With DFT-PBEsol, we obtain for a substitutional Mo impurity at the Ti site in δ′-dititanium nitride (1 out of 20) a density of electronic states g(E) within roughly 0.4 eV on either side of the Fermi level of 0.499 states/eV per atom.

With DFT-PBEsol, we obtain for LaYSi2O7 (space group C2) a relative permittivity εr (electronic contribution, averaged over directions) of 3.371 and a long-wavelength refractive index n∞ averaged over polarisation directions of 1.836.

With DFT (LDA), we obtain for CuPdPtHf (space group I-4m2) a density of electronic states g(E) within roughly 0.2 eV on either side of the Fermi level of 0.370 states/eV per atom and an average electron speed at the Fermi level of 5.473 10⁵ m/s.

Calculations on Rh2NdB2C (space group I4/mmm) with DFT-PBEsol yield an atomic volume of 12.3 Å³/atom.

With DFT-PBEsol, we obtain for the (001) face of PbFCl-type NdSF (thickness t = 20.4 Å) a net magnetization of 1.00 μB/atom.

Calculations on a neutral Mo-on-Pd antisite defect in PdMo2Hf3 (space group Cmmm) (24-atom supercell) with DFT-r2SCAN yield a density of electronic states g(E) within roughly 0.4 eV on either side of the Fermi level of 1.054 states/eV per atom.

Calculations on the (001) face of NaCl-type neptunium arsenide (thickness t = 14.3 Å) with DFT-r2SCAN (remark: doubtful: the cell isn't fully relaxed) yield a net magnetization of 1.98 μB/atom.

Calculations on a neutral Cs vacancy in Cs2AuAs (space group Cmcm) (32-atom cell) with r2SCAN+D3(BJ)-ATM (remark: doubtful: the moment doesn't fit the electron count, so bands are partly filled on this k-mesh) yield a net spin magnetization integrated over the cell of 0.750 μB and a maximum local spin moment of 0.080 μB.

With DFT-PBEsol, we obtain for AgCdHgAlTe4 (space group I-4) a harmonic mean of the directional hole effective masses of 0.195 m_e, a Hill-averaged shear modulus GH of 15.64 GPa, a Hill Young's modulus EH of 42.10 GPa, a highest zone-center phonon frequency of the computed cell of 295.3 cm^-1, an alloy formation enthalpy from the I-42m parent compounds AgHg2AlTe4 and AgCd2AlTe4 of 0.865 meV/atom and a Poisson's ratio from the Hill-averaged bulk and shear moduli of 0.346.

With optB86b-vdW, we obtain for ZnMoNb2 (space group P4/mmm) (remark: doubtful: it includes the strain energy of another functional's geometry) a formation enthalpy of -0.07 eV/atom.

Calculations on a (010) thin film of Zn5Co2La (thickness: approx. 7 Å, indexing: ordered cell, substitution: Ga for outermost Zn) with HSEsol yield a calculated band-gap energy of 0.00 eV.

With mBEEF, we obtain for the (100) surface of CrRh (space group Cmmm) (11.4 Å film) a vacuum work function of 4.79 eV.

With DFT-PBEsol, we obtain for the (101) surface of Y3Rh2Sn (space group P4/mmm) (9.7 Å film) a density of electronic states g(E) within roughly 0.2 eV on either side of the Fermi level of 0.634 states/eV per atom.

With DFT-PBEsol, we obtain for the (110) face of MnMoSc2 (space group P4mm) (thickness t = 4.3 Å) a surface energy of 1.71 J m⁻².

Calculations on Pt4Ag4Mn (space group Cm) with DFT-r2SCAN (remark: doubtful: it includes the strain energy of another functional's geometry) yield an alloy formation enthalpy from the I4/mmm parent compounds MnPt8 and MnAg8 of -22.14 meV/atom.

Calculations on SnY4SbSe2 (space group P2/m) with rVV10 yield a density of electronic states g(E) within roughly 0.4 eV on either side of the Fermi level of 0.309 states/eV per atom.